Simulation summary

Within DFT (LDA), Mg₂TaN₃ (magnesium tantalum nitride) [C2/c] (+1.5% axial strain in the [010] direction) is found to have an electron effective mass of 0.58 m_0.